Calculated properties

rev-vdW-DF2 predicts that the band of the symmetric Si-Cl stretch of Cl bonded to Si (mixed with the torsion of OH bonded to Si; skeletal bend at Si bonded to two Cl and two O; one mode per cell) at the reacting site after the step O-H* + O-SiCl3* → (O)2SiCl2* + HCl (earlier: SiCl4 binds at O-H and loses Cl as HCl) on amorphous SiO2 with 4.1 OH/nm² (1.5 nm² per periodic cell) (remark: such values missed their lab check in r2SCAN+rVV10; one small patch, and a learned potential made the glass; the product may have lower forms; less sure, as it couples to atoms that were held) has a harmonic frequency ω of 517 cm-1.